r²SCAN+rVV10 gives tetragonal Ba2SnAs2 (No. 127) a mean Bader charge (Ba) of 1.23 e, a mean Bader charge (Sn) of -0.40 e and a mean Bader charge (As) of -1.03 e.
r²SCAN+rVV10 gives triclinic C6H18FeHgN4Sb2Se5 (No. 2) a mean Bader charge (N) of -1.16 e, a mean Bader charge (H) of 0.16 e, a mean Bader charge (Hg) of 0.38 e, a mean Bader charge (Fe) of 1.25 e, a mean Bader charge (Sb) of 0.93 e and a mean Bader charge (C) of 0.32 e.
r²SCAN+rVV10 predicts that orthorhombic Rb2P2S6 (No. 71) has a mean Bader charge (Rb) of 0.84 e, a mean Bader charge (P) of 1.74 e and a mean Bader charge (S) of -0.86 e.
DFT-r2SCAN predicts that tetragonal Ru2GaGe (No. 123) has a mean Bader charge (Ru) of -0.49 e, a mean Bader charge (Ga) of 0.56 e and a mean Bader charge (Ge) of 0.42 e.
DFT-r2SCAN predicts that TiMoRh6 (P4/mmm) has a mean Bader charge (Ti) of 1.56 e, a mean Bader charge (Mo) of 1.05 e and a mean Bader charge (Rh) of -0.43 e.
r²SCAN+rVV10 gives Mn2PtTe6 (P-31m) a mean Bader charge (Mn) of 0.85 e, a mean Bader charge (Pt) of -0.38 e and a mean Bader charge (Te) of -0.22 e.
r²SCAN+rVV10 gives (C4H10N2)(C6H6O2) (P-1) a mean Bader charge (C) of 0.22 e, a mean Bader charge (H) of 0.15 e, a mean Bader charge (O) of -1.25 e and a mean Bader charge (N) of -1.11 e.
DFT-r2SCAN predicts that cubic MgPt (No. 221) has a mean Bader charge (Mg) of 1.63 e and a mean Bader charge (Pt) of -1.63 e.
DFT-r2SCAN gives orthorhombic Sc3NiCu2 (No. 65) a mean Bader charge (Sc) of 1.49 e, a mean Bader charge (Ni) of -1.64 e and a mean Bader charge (Cu) of -1.42 e.
DFT-r2SCAN predicts that tetragonal Ba2Ag4Au3In (No. 115) has a mean Bader charge (Ba) of 1.34 e, a mean Bader charge (Ag) of -0.19 e, a mean Bader charge (Au) of -0.74 e and a mean Bader charge (In) of 0.32 e.
DFT-r2SCAN gives monoclinic SrVOSe2 (No. 12) a mean Bader charge (Sr) of 1.57 e, a mean Bader charge (V) of 1.64 e, a mean Bader charge (O) of -1.26 e and a mean Bader charge (Se) of -0.98 e.
r²SCAN+rVV10 gives triclinic C15H9Cl2NO3 (No. 2) a mean Bader charge (C) of 0.09 e, a mean Bader charge (H) of 0.10 e, a mean Bader charge (O) of -0.72 e, a mean Bader charge (N) of 0.37 e and a mean Bader charge (Cl) of -0.22 e.